Simulation summary

Calculations on a neutral In vacancy (next to 12 Ag) in Ag10In3SnSb2 [Pm] (32-atom cell) with DFT-r2SCAN (remark: doubtful: a label or description may not fit the structure that was computed) yield a density of states within about 0.4 eV of the Fermi level of 0.301 states/eV per atom.
With DFT-r2SCAN, we obtain for a (001)-oriented tetragonal Co₂Ge surface [P4/nmm] (17.5 Å film) a calculated band gap of 0.00 eV. As measured, bulk Co2Ge (hexagonal, P63/mmc) has a band gap of 0 eV (metallic, no gap).
With DFT-r2SCAN, we obtain for a (110)-oriented tetragonal Mg₃PtPd₂ surface [P4/mmm] (12.7 Å film) a mean distance to the nearest neighbour of 2.692 Å, a distance between the film's outermost nuclei of 11.02 Å and a shortest distance between two atoms of 2.622 Å.
Calculations on a (010)-oriented orthorhombic ordered Rb₀.₅K₀.₅C surface [Pnma] (5.7 Å film) with DFT-HSE06 yield an ionization potential of 4.03 eV.
With DFT-PBEsol, we obtain for trigonal K₂Sr₂Ge₂O₇ [P3̄] (remark: doubtful: the cell is unstable against strain in DFT) an elastic constant C11 of 42.18 GPa, an elastic constant C12 of 36.21 GPa, an elastic constant C13 of 5.07 GPa, an elastic constant C33 of 56.75 GPa and an elastic constant C44 of -5.25 GPa.
Calculations on a substitutional S impurity at the O site (next to 2 Ir and 1 Ni) in tetragonal IrNiO₄ [I4₁md] (1 in 16) with PBEsol+DMFT yield a largest lasting moment of a d shell in the paramagnet of 1.254 μB and a largest instantaneous moment of a d shell of 1.577 μB.
With DFT-HSE06, we obtain for trigonal MgBeZn₂Te₄ [P3m1] a calculated smallest direct gap of 2.584 eV and a hole mass (harmonic mean over directions) of 0.356 m_e.
With DFT-r2SCAN, we obtain for the (11-20) surface of GaAl3P2As2 [P3m1] (9.8 Å film) an ionization potential of 5.68 eV.
Calculations on a substitutional P impurity at the Se site (6-fold site) in orthorhombic SrCaMnSe₃ [Cmcm] (1 in 18) with r2SCAN+rVV10 (remark: not the ground state; doubtful: it includes the strain energy of another functional's geometry) yield a substitution energy of 2.05 eV.
With DFT-r2SCAN, we obtain for Mg6Sc6Zr2Ti [Fmmm] a density of 3.111 g/cm³, a mean distance to the nearest neighbour of 3.107 Å, a lattice constant a of 4.548 Å, a lattice constant b of 13.74 Å, a lattice constant c of 22.06 Å and a mean distance from Zr to its 12 nearest neighbours of 3.183 Å.
With DFT-r2SCAN, we obtain for a (100)-oriented orthorhombic CoNi₃Cu₂ surface [Pmn2₁] (7.4 Å film) a surface energy of 2.22 J/m².
With DFT-r2SCAN, we obtain for a substitutional Mg impurity at the Ti site in tetragonal TiAl₂ [I4₁/amd] (25% Mg) a density of states within about 0.4 eV of the Fermi level of 0.397 states/eV per atom.
Calculations on a substitutional As impurity at the Mn site in full-Heusler Co₂MnGa (25% As) with DFT-PBEsol yield a density of states within about 0.4 eV of the Fermi level of 0.633 states/eV per atom, a spin polarisation near the Fermi level of 51.11 %, a net spin moment of the cell of 14.36 μB and a largest spin moment on one atom of 2.882 μB.
With DFT-r2SCAN, we obtain for a (110)-oriented monoclinic Sc₈AgGa₂ surface [C2/m] (8.9 Å film) a surface energy of 1.40 J/m².
Calculations on a neutral N vacancy defect (next to 2 Al, 1 Ga and 1 In) in trigonal InGa₃Al₂N₆ [P31m] (36-atom cell) with DFT (LDA) (remark: doubtful) yield a net spin moment of the cell of 0.004 μB and a largest spin moment on one atom of 0.000 μB.
With r2SCAN-L, we obtain for a substitutional Ni impurity at the Co site in rhombohedral CoAuSn₆ [R3̄] (1 in 4) a density of states within about 0.4 eV of the Fermi level of 0.475 states/eV per atom.
Calculations on a substitutional Ge impurity at the Al site in tetragonal Rh₂PtAl [I4̄m2] (1 in 8) with DFT-PBEsol yield a substitution energy of 1.20 eV.
Calculations on Sn substituting for Ge in Hf2GeSb [P63/mmc] (1 in 8) with r2SCAN+SOC yield a density of states within about 0.4 eV of the Fermi level of 0.439 states/eV per atom.
With r2SCAN+SOC, we obtain for a neutral Pd-on-Mg antisite in tetragonal Mg₂PdBi [P4/mmm] (32-atom cell, from the pure elements) (remark: doubtful: it includes the strain energy of another functional's geometry) a defect formation energy of 0.24 eV.
Calculations on the (100) surface of Mo4Cr3 [I4/mmm] (4.5 Å film) with HISS yield a calculated band gap of 0.00 eV.
With r2SCAN+SOC, we obtain for the neutral Sc self-interstitial in rhombohedral ScZr₄Se₈ [R3̄m] (26-atom cell, from the pure elements) (remark: doubtful: it includes the strain energy of another functional's geometry) a defect formation energy of -1.66 eV.
Calculations on cubic Zr₄Fe₃RuCo₁₆ [P4̄3m] with MACE-MPA-0 (machine-learned potential) yield a bulk modulus of 186 GPa.
With DFT-HSE06, we obtain for a (110)-oriented tetragonal W₂IrPt surface [P4/mmm] (7.7 Å film) a calculated band gap of 0.00 eV.
With HSE06+D3(BJ), we obtain for a two-dimensional structure of monoclinic HfTiSnS₆ [Cm] (1 layer) an electron affinity of 5.45 eV.